First-principles data

crystal	symmetry	case	theory	remark	result
IrO2	P42/mnm	dissolved Ru, rich limits set by the pure elements or spontaneous vacancies, ignoring other compounds	RPBE on r²SCAN geometries	the same calculation in r2SCAN missed its lab check; this route is in doubt	activation energy for Ir-vacancy-mediated diffusion at equilibrium under Ir-rich conditions, referenced to the most stable site 6.09 eV; equilibrium activation energy for diffusion by the Ir vacancy mechanism, relative to its most stable site (O-rich limit) 4.27 eV
the reaction Al(CH3)Cl2* → AlCl2* + CH3* on Mo(111)	-	-	optB88-vdW//rev-vdW-DF2	this method puts whole depositions too far uphill	energy of reaction with all species adsorbed separately 0.12 eV
GaP	F-43m	coherent (111) twin boundary, rotation twin, 3% compression along the plane normal, enthalpy at that constant normal stress, repeat distance 34 Å	r2SCAN	not checked against measurements; a shift away from the gap comes only from the repetition	calculated decrease in band gap 0.013 eV; ΔE_VBM (E_VBM minus that of the perfect crystal) -0.008 eV; conduction band minimum relative to that of the pristine bulk -0.021 eV
an isolated pair of neutral Ar and Xe atoms	-	lowest electronic state found, relative to the separate atoms	scalar-relativistic ωB97M-V	the same calculation in r2SCAN missed its lab check on noble gases' repulsion below 80 eV	pair potential V(r) at r = 1.2 Å 96.01 eV; pair potential V(r) at r = 1.3 Å 68.09 eV; pair potential V(r) at r = 1.4 Å 49.07 eV; pair potential V(r) at r = 1.5 Å 36.29 eV; pair potential V(r) at r = 1.6 Å 27.36 eV; pair potential V(r) at r = 1.8 Å 15.77 eV